* NbVCo (Amm2): DFT-r2SCAN ΔE_f -0.11 eV per atom